When the aqueous cleavage of the Si-O bond of Si(CH3)2(OH)-OSi(OH)3 (a cluster model of a low-k organosilicate) by H2F3⁻ (3 further explicit waters, etchant at 1 mol/L, associative path) is calculated with PBE0-D3(BJ)/SMD//B3LYP-D4 (remark: this method missed its lab check), the relative Gibbs energy of the pre-reactive complex (25 °C, separated reactants as zero) is -6.8 kJ mol⁻¹, the Gibbs free energy of the first transition state (Si-F bond formation and H transfer) relative to the separated reactants at 25 °C is 72.7 kJ mol⁻¹, the Gibbs free energy change for forming the intermediate adduct from the separated reactants at 25 °C is 68.4 kJ mol⁻¹, the Gibbs free energy change ΔG on going from the separated reactants to the second TS (Si–O scission) at 25 °C is 72.0 kJ mol⁻¹ and the Gibbs free energy of the product complex relative to the separated reactants at 25 °C is -3.1 kJ mol⁻¹. We ran r2SCAN-D4/SMD//B3LYP-D4 on the aqueous cleavage of the Si-O bond of Si(OSi(OH)3)F2-OSi(OH)3 (a cluster model of SiO2) by HF2⁻ (3 additional explicit water molecules, 1 M etchant, associative mechanism) (remark: this method missed its lab check) and found that its relative Gibbs energy of the pre-reactive complex (25 °C, separated reactants as zero) is -21.2 kJ mol⁻¹, its first transition-state free energy referenced to the reactants at infinite separation (silicon–fluorine bond formation, 25 °C) is 2.1 kJ mol⁻¹, its relative Gibbs energy of intermediate 1 (adduct, 25 °C, separated reactants = 0) is -14.5 kJ mol⁻¹, its free energy of the second transition state (Si–F bond formation and hydrogen transfer) with respect to the isolated reactants at 25 °C is 3.6 kJ mol⁻¹, its Gibbs free energy of the second intermediate (adduct) relative to the separated reactants at 25 °C is -18.8 kJ mol⁻¹ and its Gibbs energy ΔG at 25 °C of the third intermediate (an adduct) referenced to infinitely separated reactants is -24.9 kJ mol⁻¹. When the oxidative attack of aqueous HO<sub>2</sub>⁻ on the Si–Ge bond of the Si(OH)<sub>3</sub>–Ge(GeH<sub>3</sub>)<sub>3</sub> cluster model of SiGe (with 3 extra water molecules treated explicitly, 1 mol L⁻¹ etchant, oxidation via a multistep mechanism) is calculated with ωB97M-V/SMD//B3LYP-D4 (remark: this method missed its lab check; a structure keeps a stray imaginary mode), the relative Gibbs energy of the pre-reactive complex (25 °C, separated reactants as zero) is -20.3 kJ mol⁻¹. We ran PBE0-D3(BJ)/SMD//B3LYP-D4 on the aqueous cleavage of the Al-N bond of Al(NH2)2(NH3)-NHAl(NH2)2(NH3) (a cluster model of AlN) by OH⁻ (3 further explicit waters, etchant at 1 mol/L, hydrolysis) (remark: this method missed its lab check; a structure keeps a stray imaginary mode; includes the metal's uptake of water; the metal may hold too few waters; forms with a further bridge, which can be much lower, were left out) and found that its relative Gibbs energy of the pre-reactive complex (25 °C, separated reactants as zero) is -110.5 kJ mol⁻¹. When the aqueous oxidation of the Si-Si bond of SiH3-SiH3 (a cluster model of silicon) by HO2⁻ (2 further explicit waters, etchant at 1 mol/L, multistep oxidation) is calculated with r2SCAN-D4/SMD//B3LYP-D4 (remark: this method missed its lab check), the relative Gibbs energy of the pre-reactive complex (25 °C, separated reactants as zero) is 28.2 kJ mol⁻¹, the first transition-state free energy referenced to the reactants at infinite separation (silicon–oxygen bond formation, 25 °C) is 29.3 kJ mol⁻¹, the free energy of the intermediate before bond cleavage with respect to the isolated reactants at 25 °C is 24.0 kJ mol⁻¹, the free energy of the second transition state (formation of the Si-O bond with cleavage of the Si-Si and O-O bonds) with respect to the isolated reactants at 25 °C is 19.7 kJ mol⁻¹ and the Gibbs free energy of the product complex relative to the separated reactants at 25 °C is -491.7 kJ mol⁻¹. We ran r2SCAN-D4/SMD//B3LYP-D4 on the Si-Si bond of SiH<sub>2</sub>-Si on an edge of an H-terminated ten-atom silicon cluster (a (100) surface model), oxidized by H<sub>2</sub>O<sub>2</sub> in the presence of NH<sub>3</sub> in water (microsolvated by 3 additional waters, 1 M etchant with its components preassociated, oxidation via a stepwise route) (remark: this method missed its lab check) and found that its relative Gibbs energy of the pre-reactive complex (25 °C, separated reactants as zero) is 26.8 kJ mol⁻¹, its first transition-state free energy referenced to the reactants at infinite separation (silicon–oxygen bond formation, 25 °C) is 53.9 kJ mol⁻¹, its Gibbs free energy change for forming the intermediate adduct from the separated reactants at 25 °C is 41.4 kJ mol⁻¹, its ΔG(TS2) vs. separated reactants (Si–O formation, Si–Si and O–O scission, H transfer, 25 °C) is 44.5 kJ mol⁻¹ and its Gibbs free energy of the product complex relative to the separated reactants at 25 °C is -431.1 kJ mol⁻¹. When the aqueous cleavage of the Si-O bond of Si(OSiH3)F2-OSiH3 (a cluster model of SiO2) by F⁻ (no further explicit waters, etchant at 1 mol/L, associative path) is calculated with LC-ωPBE-D3(BJ)/SMD//B3LYP-D4 (remark: this method missed its lab check; with so few waters the separated reactants lie too high, so the etchant seems too reactive), the relative Gibbs energy of the pre-reactive complex (25 °C, separated reactants as zero) is 16.7 kJ mol⁻¹, the first transition-state free energy referenced to the reactants at infinite separation (silicon–fluorine bond formation, 25 °C) is 30.3 kJ mol⁻¹, the Gibbs free energy change for forming the intermediate adduct from the separated reactants at 25 °C is -81.7 kJ mol⁻¹ and the Gibbs free energy of the product complex relative to the separated reactants at 25 °C is 42.3 kJ mol⁻¹. When the aqueous cleavage of the Si-O bond of Si(CH3)(OH)2-OSiH3 (a cluster model of a low-k organosilicate) by F⁻ (4 further explicit waters, etchant at 1 mol/L, associative path) is calculated with r2SCAN-D4/SMD//B3LYP-D4 (remark: this method missed its lab check), the relative Gibbs energy of the pre-reactive complex (25 °C, separated reactants as zero) is 4.8 kJ mol⁻¹, the first transition-state free energy referenced to the reactants at infinite separation (silicon–fluorine bond formation, 25 °C) is 39.1 kJ mol⁻¹, the Gibbs free energy change for forming the intermediate adduct from the separated reactants at 25 °C is 36.6 kJ mol⁻¹, the Gibbs free energy change ΔG on going from the separated reactants to the second TS (Si–O scission) at 25 °C is 53.8 kJ mol⁻¹ and the Gibbs free energy of the product complex relative to the separated reactants at 25 °C is 13.6 kJ mol⁻¹. We ran LC-ωPBE-D3(BJ)/SMD//B3LYP-D4 on the aqueous cleavage of the Si-O bond of SiH3-OH by water (helped by H3PO4) (3 further explicit waters, etchant at 1 mol/L, associative path) (remark: this method missed its lab check) and found that its relative Gibbs energy of the pre-reactive complex (25 °C, separated reactants as zero) is 16.8 kJ mol⁻¹, its Gibbs free energy change for forming the intermediate adduct from the separated reactants at 25 °C is 54.0 kJ mol⁻¹ and its Gibbs free energy of the product complex relative to the separated reactants at 25 °C is 19.3 kJ mol⁻¹. When the aqueous cleavage of the Ge-N bond of GeF3-NH2 (a cluster model of the oxidised surface of a nitride of Ge) by water (3 further explicit waters, in pure water, associative path) is calculated with PBE0-D3(BJ)/SMD//B3LYP-D4 (remark: this method missed its lab check), the relative Gibbs energy of the pre-reactive complex (25 °C, separated reactants as zero) is 22.5 kJ mol⁻¹, the relative Gibbs energy of intermediate 1 (adduct, 25 °C, separated reactants = 0) is -19.1 kJ mol⁻¹, the Gibbs free energy change from the isolated reactants to the second transition state (hydrogen transfer) at 25 °C is -19.0 kJ mol⁻¹, the Gibbs free energy of the second intermediate (adduct) relative to the separated reactants at 25 °C is -27.1 kJ mol⁻¹, the ΔG‡ of TS3 (step with 2 H transfers) with respect to the separated reactants at 25 °C is -23.9 kJ mol⁻¹ and the Gibbs energy ΔG at 25 °C of the third intermediate (an adduct) referenced to infinitely separated reactants is -52.9 kJ mol⁻¹. We ran r2SCAN-D4/SMD//B3LYP-D4 on the aqueous Ge(OH)<sub>3</sub>-OGe(OH)<sub>3</sub> + HF reaction (Ge–O cleavage, GeO<sub>2</sub> cluster model) (6 additional explicit water molecules, 1 M etchant, associative mechanism) (remark: this method missed its lab check) and found that its relative Gibbs energy of the pre-reactive complex (25 °C, separated reactants as zero) is 0.1 kJ mol⁻¹, its first transition-state free energy referenced to the reactants at infinite separation (germanium–fluorine bond formation, 25 °C) is 9.3 kJ mol⁻¹, its relative Gibbs energy of intermediate 1 (adduct, 25 °C, separated reactants = 0) is -6.8 kJ mol⁻¹, its Gibbs free energy change from the isolated reactants to the second transition state (hydrogen transfer) at 25 °C is -2.3 kJ mol⁻¹, its Gibbs free energy of the second intermediate (adduct) relative to the separated reactants at 25 °C is 0.0 kJ mol⁻¹ and its ΔG(TS3, Ge–O cleavage) vs. separated reactants at 25 °C is 10.0 kJ mol⁻¹. When solution-phase oxidation of the Ge-Ge linkage of Ge(OH)<sub>3</sub>-GeH<sub>3</sub> (a molecular cluster representing germanium) by H<sub>2</sub>O<sub>2</sub> together with HCl in water (microsolvated by 3 additional waters, 1 M etchant with its components preassociated, oxidation via a stepwise route) is calculated with ωB97M-V/C-PCM//B3LYP-D4 (remark: this method missed its lab check), the relative Gibbs energy of the pre-reactive complex (25 °C, separated reactants as zero) is 8.7 kJ mol⁻¹, the free energy ΔG at 25 °C of the first activated complex, in which Ge-Cl forms as Ge-Ge breaks, taking the separated reactants as zero is 41.4 kJ mol⁻¹, the Gibbs free energy of the intermediate (bond cleaved, nothing in its place) relative to the separated reactants at 25 °C is 23.5 kJ mol⁻¹, the Gibbs energy of the second transition state relative to the separated reactants (2 Ge-O bonds form, Ge-Cl breaks and O-O breaks, 25 °C) is 102.5 kJ/mol and the Gibbs free energy of the product complex relative to the separated reactants at 25 °C is -367.4 kJ mol⁻¹.